First-principles data

Crystal	Space group	System	Functional	Mean electron effective mass [m_e]
HfSiO$_{4}$	Cmmm	shear strain of +4.5% between the [010] and [100] directions	SCAN	0.57
m-HfO$_{2}$	-	at 2.5 gigapascals	GLLB-SC	1.32
In$_{2}$GaAlS$_{6}$	P$\bar{6}$m2	-	PBEsol+D3(BJ)-ATM	0.11
KLi$_{6}$BiO$_{6}$	R$\bar{3}$m	under uniaxial strain of +0.5% in the [1$\bar{1}$00] direction	PBEsol	0.49